Simulation summary

| Formula | System | Functional | Remark | Result |
|---|---|---|---|---|
| amorphous SiO2 with 4.1 OH per nm² | reaction O-H* + MoCl5 → O-MoCl4* + HCl at a full inhibitor layer of trimethoxy(propyl)silane (bound by Si(nPr)(OMe)3 + H* → SiC5H13O2* + CH4O; 2.8 per nm²), less one molecule per cell,, 1.45 nm² cell | optB88-vdW//r²SCAN+rVV10 | not checked against measurements; one patch of a glass that a learned potential made; the slab has a lower form | transition-state energy (relative to the separated reactants) -0.31 eV; activation barrier (from the adsorbed state) 1.04 eV; shift of the transition-state energy by the inhibitor (inhibited less uninhibited surface, each at its best site) 0.31 eV; reaction energy (from the separated reactants to the adsorbed products) -0.51 eV; reaction energy (from the separated reactants to the separated products) -0.16 eV |
| clean (0001) surface of ruthenium | reaction Hf(NO3)4 → HfN4O12* (with its ring open) at a full inhibitor layer of acetylacetone (enol) (bound by Hacac → C5H7O2* + ½ H2; 2.5 per nm²), 1.57 nm² periodic slab model | rev-vdW-DF2//r²SCAN+rVV10 | not checked against measurements; from a constrained structure, not a true saddle; the inhibitors move aside, over an unknown barrier; the top may be a constrained point on the way into the layer | transition-state energy (relative to the separated reactants) -0.07 eV |
| amorphous TiO2 with 4.1 OH per nm² | reaction O-[C6H11]* + Ru(EtCp)2 → O-Ru(EtCp)* + [C6H11]EtCp (Ru(EtCp)2 = bis(ethylcyclopentadienyl)ruthenium) at a full inhibitor layer of 3-hexyne (bound by hexyne + H* → C6H11*; 2.7 per nm²), less one molecule per cell,, 1.46 nm² cell | rev-vdW-DF2//r²SCAN+rVV10 | not checked against measurements; an unconfirmed saddle; one patch of a glass that a learned potential made | transition-state energy (relative to the separated reactants) 1.25 eV; activation barrier (from the adsorbed state) 2.20 eV |
| a-HfO₂ with an OH site density of 6.7 sites/nm² | reaction O-H* + HfCl4 → O-HfCl3* + HCl at a full inhibitor layer of ethanol (bound by EtOH + OH* → C2H5O* + H2O; 5.9 per nm²), 1.19 nm² periodic slab model | ωB97M-V//r²SCAN+rVV10 | not checked against measurements; one patch of a glass that a learned potential made | transition-state energy (relative to the separated reactants) 0.57 eV; activation barrier (from the adsorbed state) 1.21 eV; shift of the transition-state energy by the inhibitor (inhibited less uninhibited surface, each at its best site) 2.18 eV; reaction energy (from the separated reactants to the adsorbed products) -0.90 eV; reaction energy (from the separated reactants to the separated products) -0.31 eV |
| a-Al₂O₃ with an OH site density of 7.2 sites/nm² | reaction O-H* + Mo(PhEt)2 → O-Mo(PhEt)(PhEt·H)* (Mo(PhEt)2 = bis(ethylbenzene)molybdenum) at a full inhibitor layer of ethanol (bound by EtOH + OH* → C2H5O* + H2O; 5.4 per nm²), less one molecule per cell,, 1.11 nm² periodic slab model | r²SCAN+rVV10 | not checked against measurements; a spectator ligand has slipped on or left its metal; an unconfirmed saddle; one patch of a glass that a learned potential made; the slab has a lower form | transition-state energy (relative to the separated reactants) 1.66 eV; shift of the transition-state energy by the inhibitor (inhibited less uninhibited surface, each at its best site) 1.39 eV |
| a-Si₃N₄ slab terminated by NH₂ (4.3 nm⁻²) and NH (4.3 nm⁻²) | reaction RuCpEt(CO)2 → RuC9H10O2* (in which the surface's Si-N bond parts; RuCpEt(CO)2 = dicarbonyl(cyclopentadienyl)(ethyl)ruthenium) at a full inhibitor layer of acetylacetone (enol) (bound by Hacac + NH2* → C5H7O2* + NH3; 3.4 per nm²), less one molecule per cell,, 1.16 nm² periodic slab model | HSE06-D3(BJ)//r²SCAN+rVV10 | not checked against measurements; its edge-sharing tetrahedra may be unusually reactive; one patch of a glass that a learned potential made; the slab has a lower form | transition-state energy (relative to the separated reactants) 1.45 eV; activation barrier (from the adsorbed state) 2.24 eV; shift of the transition-state energy by the inhibitor (inhibited less uninhibited surface, each at its best site) 1.18 eV; reaction energy (from the separated reactants to the adsorbed products) 0.85 eV |
| native oxide of Co metal (wurtzite CoO(0001) model, 5.7 bridging OH groups per nm²) | reaction [C4H9S]* + Hf(NMe2)4 → NMe2* + [C4H9S]Hf(NMe2)3 (Hf(NMe2)4 = tetrakis(dimethylamido)hafnium) at a full inhibitor layer of butanethiol (bound by BuSH + OH* → C4H9S* + H2O; 5.7 per nm²), less one molecule per cell,, 1.40 nm² periodic slab model | rev-vdW-DF2//r²SCAN+rVV10 | not checked against measurements; from a constrained structure, not a true saddle; this method nearly closes the oxide's gap | transition-state energy (relative to the separated reactants) 4.47 eV; activation barrier (from the adsorbed state) 4.94 eV |
| a-Ta₂O₅ with an OH site density of 4.7 sites/nm² | reaction [C2H3O2]* + MoCl5 → Cl* + [C2H3O2]MoCl4* at a full inhibitor layer of acetic acid (bound by AcOH + OH* → C2H3O2* + H2O; 3.9 per nm²), less one molecule per cell,, 1.27 nm² periodic slab model | r²SCAN+rVV10 | not checked against measurements; a higher saddle may lie on the way; an unconfirmed saddle; one patch of a glass that a learned potential made; other bonds change too; the slab has a lower form | transition-state energy (relative to the separated reactants) -1.13 eV; activation barrier (from the adsorbed state) 0.59 eV |
| bare W(110) | reaction Mo(NtBu)2(NMe2)2 → Mo(NtBu)2(NMe2)* + NMe2* (Mo(NtBu)2(NMe2)2 = bis(tert-butylimido)bis(dimethylamido)molybdenum) at a full inhibitor layer of 3-hexyne (bound by hexyne → C6H9* + ½ H2; 3.4 per nm²), less one molecule per cell,, 1.48 nm² cell | r²SCAN+rVV10 | not checked against measurements; a higher saddle may lie on the way; the inhibitors move aside, over an unknown barrier | transition-state energy (relative to the separated reactants) 3.14 eV; activation barrier (from the adsorbed state) 4.08 eV; shift of the transition-state energy by the inhibitor (inhibited less uninhibited surface, each at its best site) 8.58 eV |
| disordered RuO2 layer on Ru(0001), with 3.8 OH per nm² (a model of ruthenium's native oxide) | reaction O-[C3H9Si]* + HfCl4 → O-HfCl3* + [C3H9Si]Cl at a full inhibitor layer of (dimethylamino)trimethylsilane (bound by SiMe3(NMe2) + H* → SiC3H9* + C2H7N; 2.5 per nm²), 1.57 nm² cell | rev-vdW-DF2//r²SCAN+rVV10 | not checked against measurements; its electronic state is in doubt; one patch of a glass that a learned potential made | transition-state energy (relative to the separated reactants) 2.17 eV; activation barrier (from the adsorbed state) 2.52 eV; reaction energy (from the separated reactants to the adsorbed products) -0.22 eV; reaction energy (from the separated reactants to the separated products) -0.40 eV |
| bare TiN(100) slab | reaction Ru(PhEt)(Et-chd) → Ru(PhEt)* + Et-chd* (Ru(PhEt)(Et-chd) = (1-ethyl-1,4-cyclohexadiene)(ethylbenzene)ruthenium) at a full inhibitor layer of bis(dimethylamino)dimethylsilane (bound by SiMe2(NMe2)2 → SiC4H12N* + C2H6N*; 1.1 per nm²), 1.78 nm² periodic slab model | r²SCAN+rVV10 | not checked against measurements; a spectator ligand has slipped on or left its metal; a structure isn't fully relaxed; from a constrained structure, not a true saddle | transition-state energy (relative to the separated reactants) 1.90 eV; shift of the transition-state energy by the inhibitor (inhibited less uninhibited surface, each at its best site) 1.80 eV |
| bare Cu(111) | reaction [C5H9O2]* + Hf(NMe2)4 → NMe2* + [C5H9O2]Hf(NMe2)3* (Hf(NMe2)4 = tetrakis(dimethylamido)hafnium) at a full inhibitor layer of pivalic acid (bound by tBuCOOH → C5H9O2* + ½ H2; 3.4 per nm²), 1.48 nm² cell | rev-vdW-DF2//r²SCAN+rVV10 | not checked against measurements; from a constrained structure, not a true saddle | transition-state energy (relative to the separated reactants) 1.88 eV; activation barrier (from the adsorbed state) 2.40 eV |
| OSG network (SiCOH) of composition Si₂₇C₁₈O₄₅H₅₄ with 1.5 silicon atoms per CH3 group | reaction Si-O + CH3OH → Si-OCH3 + H-O of one molecule with one Si-O bond, at a typical Si–O–Si linkage of 139°, breaking bond 1.62 Å, target Si bonded to 4 O, leaving O to 2 Si | PBE0-D3(BJ) on r²SCAN+rVV10 geometries | barely checked against measurements; the glass is a bond-switching model; probably about 0.2 eV too low, to judge by coupled cluster on molecules | transition-state energy (relative to the free gas and the empty glass) 1.43 eV; activation barrier (from the molecule's lowest state beside the bond) 1.91 eV |
| fluorosilicate glass (SiOF) with 7% F (modelled as Si36F8O68) | reaction Si-O + H2O → Si-OH + H-O of one molecule with one Si-O bond, at one 1.63 Å bond picked for a low transition state and for a low product, with the attacked Si bonded to 4 O, and the leaving O to 2 Si at an angle of 123° to the bond | rev-vdW-DF2 on r²SCAN+rVV10 geometries | barely checked against measurements; the glass is a bond-switching model; probably about 0.2 eV too low, to judge by coupled cluster on molecules | transition-state energy (relative to the free gas and the empty glass) 0.40 eV; activation barrier (from the molecule's lowest state beside the bond) 0.69 eV |
| bare Mo(110) | reaction [C4H7O]* + Hf(NMe2)4 → NMe2* + [C4H7O]Hf(NMe2)3* (Hf(NMe2)4 = tetrakis(dimethylamido)hafnium) at a full inhibitor layer of butanal (bound by butanal → C4H7O* + ½ H2; 5.9 per nm²), less one molecule per cell,, 1.54 nm² cell | r²SCAN+rVV10 | not checked against measurements; from a constrained structure, not a true saddle | transition-state energy (relative to the separated reactants) 3.16 eV; activation barrier (from the adsorbed state) 3.93 eV |
| amorphous SiBCN with 8% H (modelled as Si28B24N54C8H10) | reaction B-N + H2 → B-H + H-N of one molecule with one B-N bond, at one 1.46 Å bond picked for a low transition state, with the attacked B bonded to 1 N and 2 C, and the leaving N to 1 B and 2 Si at angles of 98° and 130° to the bond | rev-vdW-DF2 on r²SCAN+rVV10 geometries | barely checked against measurements; the glass is a bond-switching model; this glass's gap and easiest reactions may be those of defects; probably about 0.2 eV too low, to judge by coupled cluster on molecules; the attacked bond doesn't fully break | transition-state energy (relative to the free gas and the empty glass) 1.01 eV; activation barrier (from the molecule's lowest state beside the bond) 1.20 eV |